* Hf2TiNi2Pd2As4 in Pm: HSE06 hybrid DFT computed energy band gap 0.00 eV
* ScTiAl in P63/mmc: r2SCAN meta-GGA average volume per atom 18.9 A^3/atom
* Ni2AgZn3 in P4/mmm: r2SCAN meta-GGA formation energy per atom -0.18 eV/atom
* CaNi6Cu6 in Immm: r2SCAN meta-GGA imaginary part of the dielectric constant due to interband transitions at 3 eV 12, imaginary part of the dielectric constant due to interband transitions at 5 eV 6.7
* Li5Co2MnO8 in P1: r2SCAN+U electric field gradient V$_{zz}$ at Mn 1.75 ×10²¹ V/m², EFG asymmetry (Mn) 0.81, magnitude of the Mn quadrupole coupling constant 13.9 MHz, position of the highest-frequency peak in the manganese NQR spectrum 3.81 MHz
* tetragonal RbKMgCl$_4$ in I4mm, No. 107: r2SCAN+rVV10 energy separation between the two highest valence bands 0.00 eV
* tetragonal Mn$_8$N in I4/mmm, No. 139: r2SCAN meta-GGA R(450 nm) 38 %, R(550 nm) 43 %, R(633 nm) 42 %, R(650 nm) 43 %
* orthorhombic Zr$_2$Zn$_2$Al in Cmmm, No. 65: r2SCAN meta-GGA shear elastic modulus 69.9 GPa, Young's modulus 174 GPa, Poisson coefficient 0.24, theoretical density 6.34 g/cm^3, bulk modulus of elasticity 113 GPa, universal elastic anisotropy index 0.45
* rhombohedral SrSn$_2$P$_2$ in R$\bar{3}$m, No. 166: r2SCAN+rVV10 Sn 5s electron count per atom (filled states) 1.6, mean energy of the filled tin 5s states measured from the Fermi level -7.37 eV, Sn 5p electron count per atom (filled states) 2.2, P 3p electron count per atom (filled states) 4.1, mean energy of the filled phosphorus 3p states measured from the Fermi level -3.63 eV
* trigonal RaPt$_2$O$_6$ in P$\bar{3}$1m, No. 162: HSE06 hybrid DFT computed energy band gap 0.00 eV
* monoclinic Fr$_2$RbBiF$_6$ in P2$_1$/c, No. 14: r2SCAN meta-GGA ⟨q$_{Bader}$⟩(Fr) 0.93 e, ⟨q$_{Bader}$⟩(Rb) 0.90 e, ⟨q$_{Bader}$⟩(Bi) 2.20 e, ⟨q$_{Bader}$⟩(F) -0.83 e
* monoclinic NdP$_5$O$_{14}$ in P2$_1$/c, No. 14: r2SCAN meta-GGA effective mass of electrons 0.58 m_e
* hexagonal Ti$_3$Fe$_2$Sn$_3$ in P$\bar{6}$2m, No. 189: r2SCAN meta-GGA DOS at E$_F$ with SOC 0.35 per eV per atom
* monoclinic LiCaMoO$_4$Cl in P2$_1$/m, No. 11: r2SCAN meta-GGA hole effective mass along the b axis 6.5 m_e, hole effective mass along a 15 m_e, hole effective mass perpendicular to the ab plane 34 m_e
* monoclinic Cs$_2$MnNp$_2$Se$_6$ in C2/m, No. 12: r2SCAN+rVV10 magnitude of the Mn quadrupole coupling constant 4.98 MHz, position of the highest-frequency peak in the manganese NQR spectrum 1.47 MHz
* BaEu2F8 in C2/m: r2SCAN meta-GGA average volume per atom 14.7 A^3/atom